DFT results

Within PBEsol, a single platinum atom supported on bare m-HfO₂(1̄11) (before reaction with the surface) (remark: the same calculation in r2SCAN+rVV10 missed its lab check; rests on an intact structure that is metastable against reacting with the surface; a lower structure may have been missed; the program warned about an electronic state) is found to have a binding energy against the free atom (positive if bound) of 3.40 eV.

Within LDA, Y-substituted polar orthorhombic HfO₂ with Y on 6.25% of cation sites and 1.56% of the O sites vacant to compensate it ((001)-oriented film, ε = -1% (biaxial), one Hf₃₀Y₂O₆₃ special quasirandom structure, monodomain, x1 along the long cell axis, x3 along P referenced to fluorite) (remark: not checked against measurements) is found to have a piezoelectric constant e33 of -1.17 C/m², a piezoelectric constant e31 of -0.72 C/m², a piezoelectric constant e32 of -1.33 C/m², a piezoelectric constant e15 of -0.01 C/m² and a piezoelectric constant e24 of 0.75 C/m².

the gas-phase dissociative ionization e⁻ + Si(OH)(OMe)2 → Si(OH)(OMe) + OCH3⁺ (rearranged) + 2 e⁻ was studied in CCSD(T)//ωB97X-D3(BJ) (remark: not checked against measurements), where its thermochemical threshold energy at 0 K equals 9.99 eV.

the gas-phase dissociative electron attachment e⁻ + SnCl(OH)2 → Sn(OH)2⁻ + Cl was studied in ωB97M-V//ωB97X-D3(BJ) (remark: not checked against measurements), where its thermochemical threshold energy at 0 K equals 1.30 eV.

Within scalar-relativistic MP2, the isolated neutral Mg–Ta diatomic system (lowest-energy state found, zero impact parameter, as a function of c.m. collision energy) (remark: not checked against measurements; lacks spin-orbit coupling, which matters here; less sure, as one determinant describes the pair poorly) is found to have a distance of closest approach (at 1 eV) of 2.275 Å.

Within ωB97M-V/C-PCM//B3LYP-D4, the aqueous cleavage of the Si-C bond of SiF3-CH(SiH3)2 (a cluster model of SiC or SiCO) by water (3 further explicit waters, in pure water, associative path) (remark: this method missed its lab check) is found to have a Gibbs energy of the reactant complex relative to the separated reactants (25 °C) of 24.0 kJ/mol, a Gibbs energy of the first transition state relative to the separated reactants (2 Si-O bonds form, 25 °C) of 75.7 kJ/mol, a Gibbs energy of the intermediate relative to the separated reactants (adduct, 25 °C) of 42.0 kJ/mol, a Gibbs energy of the second transition state relative to the separated reactants (Si-C breaks and H transfer, 25 °C) of 154.0 kJ/mol and a Gibbs energy of the product complex relative to the separated reactants (25 °C) of -34.3 kJ/mol.

Interstitial Cl in cubic Y2O3 (Ia-3) was studied in HSE06 (remark: a lower state may be missing; the guest may have taken a host atom's site; the host's gap may be too narrow; this method missed its lab check), where its transition level above valence band (+1/-1) equals 1.53 eV and its transition level below conduction band (+1/-1) equals 4.12 eV.

A full inhibitor layer of iodoethane (bound by EtI → C2H5* + I*) on bare Cu(111) surface (1.48 nm² supercell, coverage of 2.7 molecules/nm²) was studied in r2SCAN+rVV10 (remark: this method missed its lab check on layers' densities and losses), where its mean reaction energy per molecule equals -1.92 eV and its reaction energy of putting back the most weakly held molecule equals -1.98 eV.

the gas-phase reaction HfCl4 + Si(OH)2(OSiH3)2 → Hf(OSi(OH)(OSiH3)2)Cl3 + HCl (second reactant: a molecular model of a geminal silanol; surface modeled: silica) was studied in ωB97M-V//ωB97X-D3(BJ) (remark: another of the model's groups binds in the highest saddle, which may lie too low), where its Eckart tunneling factor at the highest transition state (100 °C) equals 1, its Eckart tunneling factor at the highest transition state (200 °C) equals 1, its Eckart tunneling factor at the highest transition state (300 °C) equals 1 and its Eckart tunneling factor at the highest transition state (400 °C) equals 1.

Within HSE06 + transition-state theory with a kT/h prefactor, ordinary oxygen site in the vicinity of the interface of amorphous HfO₂ on amorphous InGaZnO₄ (1.8 Å into the amorphous HfO2 from interface 2, total charge +1, reaction: O-H → H on another O, sought towards the channel's middle) (remark: one path at one site in one model; not checked against measurements) is found to have a log10 of the zero-point-corrected forward rate per second (at 125 °C) of 3.9 and a log10 of the zero-point-corrected forward rate per second (at 400 °C) of 7.8.

Within HSE06, a nearest-neighbor C_Si–Cᵢ pair in Si (lowest-energy configuration for each charge state) is found to have a relaxation volume (charge -1, Fermi level at the valence band top) of -8.9 Å³, a relaxation volume (charge -1, Fermi level at the conduction band bottom) of -6.1 Å³, a slope of the formation energy with tensile biaxial strain in the (001) plane (charge -1, Fermi level at the valence band top, minimum over orientations) of -35 meV/%, a slope of the formation energy with tensile biaxial strain in the (001) plane (charge -1, Fermi level at the valence band top, maximum over orientations) of 275 meV/%, a slope of the formation energy with tensile strain under uniaxial stress along [110] (charge -1, Fermi level at the valence band top, minimum over orientations) of -16 meV/% and a slope of the formation energy with tensile strain under uniaxial stress along [110] (charge -1, Fermi level at the valence band top, maximum over orientations) of 130 meV/%.

Within ωB97M-V//ωB97X-D3(BJ), gaseous MoCp2(OH)2 (name: bis(cyclopentadienyl)dihydroxomolybdenum) (remark: not checked against measurements) is found to have a vertical ionization energy of 6.54 eV and an adiabatic ionization energy of 6.17 eV.

substrate-free 1L 1T-ZrS₂ containing an intralayer H interstitial was studied in r2SCAN+rVV10 (remark: the same atoms are lower as another defect; such values missed their lab check), where its transition level above valence band (+1/-1) equals 1.02 eV, its transition level below conduction band (+1/-1) equals 0.52 eV and its transition level relative to the vacuum level (+1/-1) equals -5.78 eV.

the Pt(111)/w-Al₀.₆₇Sc₀.₃₃N(0001)/Pt(111) capacitor in short circuit (single-domain ordered-alloy slab with 6 cation planes, minority cations forming zigzag chains, fcc platinum strained to fit the slab, atomically abrupt interfaces) was studied in RPBE on r2SCAN+rVV10 geometries (remark: not checked against measurements; the film is so thin that its interfaces distort its middle), where its out-of-plane electric field in the film (negative if it opposes the polarization) equals 1.6 MV/cm.

An O atom (bonded to 2 In and 1 Ga; 3.03 Å from the defect) at interstitial H (charge -1; as a hydroxyl; nearest metals Zn at 2.4 Å, In at 2.5 Å, In at 2.5 Å, In at 2.6 Å and Ga at 2.9 Å) in low-density amorphous InGaZnO₄ (5.53 g/cm³) was studied in LAK on r2SCAN geometries (remark: such values missed their lab check; a learned potential made the glass; it may ionize in a larger cell; metals trap two of the electrons, and in HSE06 such forms are almost never as stable as charge +1), where its quadrupole coupling C_Q of ¹⁷O equals 6.38 MHz.

The band of the bend of OH bonded to Si (mixed with the motion of the slab's own bonds; Si-O stretch of OH bonded to Si; the higher in wavenumber of 2 such; 5 modes per cell) at the reacting site before the step O-H* + MoOCl4 → O-MoOCl3* + HCl on (101) surface of α-cristobalite SiO₂ with 4.9 Q³ silanols/nm² (A_cell = 1.6 nm²) was studied in r2SCAN+rVV10 (remark: not checked against measurements), where its infrared intensity (per cell, field normal to the surface) equals 190 km/mol.

the first transition state in the aqueous cleavage of the Si-O bond of Si(OH)3-OB(OH)3⁻ (a cluster model of borosilicate glass) by F⁻ (3 further explicit waters, etchant at 1 mol/L, associative path; at this point: Si-F forms) was studied in ωB97M-V/SMD//B3LYP-D4 (remark: continuum solvation is poor at so high a charge), where its Si-O Wiberg bond order (bond to the leaving group) equals 0.76, its intrinsic atomic orbital charge on the central Si equals 1.89 e, its intrinsic atomic orbital charge on the leaving O equals -0.92 e and its Si-F Wiberg bond order (forming bond) equals 0.26.

the reaction SiFI* → SiI* + F* on Si-terminated tetragonal WSi2(112) was studied in rev-vdW-DF2 (remark: not checked against measurements), where its reaction energy (each species adsorbed separately) equals -0.31 eV.

Within HSE06, a regular Si-Si bond near the interface of SiO2 on Si(001) under 1.5% biaxial tension (1.5 Å into the Si from interface 1, at a site bonded to 1 O + 3 Si, Fermi level at the VBM of Si) (remark: one site in one model; not checked against measurements) is found to have a formation energy from the neutral site as built (charge +2) of 1.83 eV and a formation energy from the neutral site as built (charge 0) of 0.00 eV.

Within rev-vdW-DF2, N₂H₄* → NH₂NH* + H* on Cp-precovered Ru(0001) (1.9 Cp/nm²) (lateral cell area: 1.59 nm²) (remark: not checked against measurements) is found to have a reaction energy (each species adsorbed separately) of -0.82 eV.

a Si dangling bond back-bonded to three Si atoms near the interface of a Si(001)/SiO₂/HfO₂ stack (0.4 Å into the Si from interface 1, the upper (001) face of Si against SiO2, total charge 0, reaction: Si-H → bare Si + H in a nearby bond) was studied in RPBE + transition-state theory with a kT/h prefactor (remark: one path at one site in one model; the same calculation in HSE06 missed its lab check), where its log10 of the zero-point-corrected forward rate per second (at 125 °C) equals -15.3 and its log10 of the zero-point-corrected forward rate per second (at 400 °C) equals -3.6.

polar orthorhombic (Pca21) HfO2 with Sn on 3.12% of the cation sites and uncompensated vacancies on 1.56% of the O sites (stress-free, one quasi-random Hf31SnO63 cell, uniform polarization reversal through the tetragonal structure) was studied in r2SCAN+rVV10 (remark: this method missed its lab check; real films switch at far lower fields), where its intrinsic coercive field from the path's steepest slope (forward) equals 15.9 MV/cm and its intrinsic coercive field from the path's steepest slope (backward) equals 12.4 MV/cm.

The reaction N-H* + AsH3 → N-AsH2* + H2 on a-Si₂N₂O with mixed termination (1.7 NH₂ + 3.4 OH + 3.4 NH per nm²) (surface cell area 1.18 nm², p = 10 Pa) was studied in transition-state theory on optB88-vdW//r2SCAN+rVV10 (remark: r2SCAN+rVV10 missed its lab check on sticking probabilities; its edge-sharing tetrahedra may be unusually reactive; one patch of a glass that a learned potential made; the slab has a lower form; with estimated vibrations), where its log10 of the rate constant of the reaction from the adsorbed state in s⁻¹ (250 °C) equals -8.6.

Bis(ethylcyclopentadienyl)ruthenium adsorbed on a full inhibitor layer of acetic acid (bound by AcOH + OH* → C2H3O2* + H2O; 5.7 per nm²) on native oxide of Co metal (wurtzite CoO(0001) model, 5.7 bridging OH groups per nm²) (slab cell with a surface area of 1.40 nm²) was studied in optB88-vdW//r2SCAN+rVV10 (remark: not checked against measurements; this method nearly closes the oxide's gap), where its molecular adsorption energy (negative if bound) equals -0.83 eV.